DFT results

Compound  Symmetry  Functional  Result
Pd3Au2In2  R-3m  r²SCAN  average volume of palladium atoms by Bader partitioning 16.8 Å^3; average volume of gold atoms by Bader partitioning 20.3 Å^3; average volume of indium atoms by Bader partitioning 15.8 Å^3
W₇Mo  Im3̄m  r²SCAN  average volume of tungsten atoms by Bader partitioning 16.1 Å^3; average volume of molybdenum atoms by Bader partitioning 14.7 Å^3
Ba₆Rh₂PdAu  R3  r²SCAN  average volume of barium atoms by Bader partitioning 35.1 Å^3; average volume of rhodium atoms by Bader partitioning 43.5 Å^3; average volume of palladium atoms by Bader partitioning 44.1 Å^3; average volume of gold atoms by Bader partitioning 47.3 Å^3
K₂CaCu₂Cl₆  C2/m  r²SCAN+rVV10  average volume of potassium atoms by Bader partitioning 22.5 Å^3; average volume of calcium atoms by Bader partitioning 12.9 Å^3; average volume of copper atoms by Bader partitioning 15.7 Å^3; average volume of chlorine atoms by Bader partitioning 32.7 Å^3
BiNiO₃  P2₁/m  r²SCAN+U  average volume of bismuth atoms by Bader partitioning 14.8 Å^3; average volume of nickel atoms by Bader partitioning 8.5 Å^3; average volume of oxygen atoms by Bader partitioning 11.5 Å^3
Sr₄Ru₄O₁₁  Pm  r²SCAN  average volume of strontium atoms by Bader partitioning 15.7 Å^3; average volume of ruthenium atoms by Bader partitioning 12.4 Å^3; average volume of oxygen atoms by Bader partitioning 11.9 Å^3
Mg₃Ni₂Ge₃  Cmcm  r²SCAN  average volume of magnesium atoms by Bader partitioning 6.2 Å^3; average volume of nickel atoms by Bader partitioning 18.0 Å^3; average volume of germanium atoms by Bader partitioning 24.7 Å^3
CaLaFeVO₆  P1  r²SCAN+U  average volume of calcium atoms by Bader partitioning 11.7 Å^3; average volume of lanthanum atoms by Bader partitioning 17.2 Å^3; average volume of iron atoms by Bader partitioning 7.2 Å^3; average volume of vanadium atoms by Bader partitioning 6.6 Å^3; average volume of oxygen atoms by Bader partitioning 12.1 Å^3
Cu2ZnSnSe2S2  Fmm2  r²SCAN  average volume of copper atoms by Bader partitioning 14.6 Å^3; average volume of zinc atoms by Bader partitioning 14.0 Å^3; average volume of tin atoms by Bader partitioning 20.2 Å^3; average volume of selenium atoms by Bader partitioning 28.7 Å^3; average volume of sulfur atoms by Bader partitioning 25.2 Å^3
Ca₂AuZn₇  P4̄m2  r²SCAN  average volume of calcium atoms by Bader partitioning 14.5 Å^3; average volume of gold atoms by Bader partitioning 26.2 Å^3; average volume of zinc atoms by Bader partitioning 18.9 Å^3
La₆Zn₂C  P2₁/c  r²SCAN  average volume of lanthanum atoms by Bader partitioning 30.1 Å^3; average volume of zinc atoms by Bader partitioning 34.8 Å^3; average volume of carbon atoms by Bader partitioning 17.3 Å^3
Sc5Zr3  Cmmm  r²SCAN  average volume of scandium atoms by Bader partitioning 16.4 Å^3; average volume of zirconium atoms by Bader partitioning 36.6 Å^3
Mg₂MnNi₃  P6₃/mmc  r²SCAN  average volume of magnesium atoms by Bader partitioning 5.8 Å^3; average volume of manganese atoms by Bader partitioning 15.3 Å^3; average volume of nickel atoms by Bader partitioning 18.1 Å^3
Nb₁₄WAl  P4/mmm  r²SCAN  average volume of niobium atoms by Bader partitioning 17.6 Å^3; average volume of tungsten atoms by Bader partitioning 20.9 Å^3; average volume of aluminum atoms by Bader partitioning 16.8 Å^3
VPd₂Au₂  I4/mmm  r²SCAN  average volume of vanadium atoms by Bader partitioning 10.5 Å^3; average volume of palladium atoms by Bader partitioning 16.7 Å^3; average volume of gold atoms by Bader partitioning 17.5 Å^3
Ba₄P₂Se  I4₁/amd  r²SCAN+rVV10  average volume of barium atoms by Bader partitioning 33.0 Å^3; average volume of phosphorus atoms by Bader partitioning 44.2 Å^3; average volume of selenium atoms by Bader partitioning 49.9 Å^3
Ba₁₁(CN₂)₂N₆  P4₂/mnm  r²SCAN  average volume of barium atoms by Bader partitioning 28.6 Å^3; average volume of carbon atoms by Bader partitioning 7.4 Å^3; average volume of nitrogen atoms by Bader partitioning 21.3 Å^3
C8H10N2O7S  P-1  r²SCAN+rVV10  average volume of carbon atoms by Bader partitioning 8.6 Å^3; average volume of hydrogen atoms by Bader partitioning 3.3 Å^3; average volume of oxygen atoms by Bader partitioning 17.5 Å^3; average volume of nitrogen atoms by Bader partitioning 16.2 Å^3; average volume of sulfur atoms by Bader partitioning 5.2 Å^3
NiAl₂Si₂  Immm  r²SCAN  average volume of nickel atoms by Bader partitioning 18.4 Å^3; average volume of aluminum atoms by Bader partitioning 7.6 Å^3; average volume of silicon atoms by Bader partitioning 21.7 Å^3
tetragonal Tb₂Ge₂O₇  -  r²SCAN  average volume of terbium atoms by Bader partitioning 13.7 Å^3; average volume of germanium atoms by Bader partitioning 7.9 Å^3; average volume of oxygen atoms by Bader partitioning 14.6 Å^3
KMnAsCl6  P312  r²SCAN+U+rVV10  average volume of potassium atoms by Bader partitioning 21.5 Å^3; average volume of manganese atoms by Bader partitioning 11.3 Å^3; average volume of arsenic atoms by Bader partitioning 14.0 Å^3; average volume of chlorine atoms by Bader partitioning 32.5 Å^3
Sc₂ZrNiAu₂Al₃  Amm2  r²SCAN  average volume of scandium atoms by Bader partitioning 11.1 Å^3; average volume of zirconium atoms by Bader partitioning 14.8 Å^3; average volume of nickel atoms by Bader partitioning 26.6 Å^3; average volume of gold atoms by Bader partitioning 31.1 Å^3; average volume of aluminum atoms by Bader partitioning 10.8 Å^3
CuAuF₅  P1̄  r²SCAN  average volume of copper atoms by Bader partitioning 8.5 Å^3; average volume of gold atoms by Bader partitioning 18.5 Å^3; average volume of fluorine atoms by Bader partitioning 13.7 Å^3
CuV₂Te₄  Fd3̄m  r²SCAN+rVV10  average volume of copper atoms by Bader partitioning 16.3 Å^3; average volume of vanadium atoms by Bader partitioning 12.0 Å^3; average volume of tellurium atoms by Bader partitioning 33.5 Å^3
SrCuSn  Imm2  r²SCAN  average volume of strontium atoms by Bader partitioning 19.6 Å^3; average volume of copper atoms by Bader partitioning 21.7 Å^3; average volume of tin atoms by Bader partitioning 32.9 Å^3
HfZrNiAs  P2₁/m  r²SCAN  average volume of hafnium atoms by Bader partitioning 14.6 Å^3; average volume of zirconium atoms by Bader partitioning 15.1 Å^3; average volume of nickel atoms by Bader partitioning 18.0 Å^3; average volume of arsenic atoms by Bader partitioning 21.7 Å^3
La₃GaSn₂  Pnma  r²SCAN  average volume of lanthanum atoms by Bader partitioning 27.4 Å^3; average volume of gallium atoms by Bader partitioning 26.0 Å^3; average volume of tin atoms by Bader partitioning 39.2 Å^3
Y₆Mg₂₃Si  Fm3̄m  r²SCAN  average volume of yttrium atoms by Bader partitioning 21.2 Å^3; average volume of magnesium atoms by Bader partitioning 24.6 Å^3; average volume of silicon atoms by Bader partitioning 37.2 Å^3
BaPdSc₂Se₄  Cmcm  r²SCAN  average volume of barium atoms by Bader partitioning 25.6 Å^3; average volume of palladium atoms by Bader partitioning 19.9 Å^3; average volume of scandium atoms by Bader partitioning 11.5 Å^3; average volume of selenium atoms by Bader partitioning 30.8 Å^3
Mg₁₆Al₁₂S  R3m  r²SCAN  average volume of magnesium atoms by Bader partitioning 8.1 Å^3; average volume of aluminum atoms by Bader partitioning 34.5 Å^3; average volume of sulfur atoms by Bader partitioning 28.2 Å^3
RbTlO₂  R3̄m  r²SCAN  average volume of rubidium atoms by Bader partitioning 22.3 Å^3; average volume of thallium atoms by Bader partitioning 16.6 Å^3; average volume of oxygen atoms by Bader partitioning 14.1 Å^3
RbSbOSe  Cc  r²SCAN+rVV10  average volume of rubidium atoms by Bader partitioning 28.4 Å^3; average volume of antimony atoms by Bader partitioning 25.8 Å^3; average volume of oxygen atoms by Bader partitioning 17.3 Å^3; average volume of selenium atoms by Bader partitioning 41.2 Å^3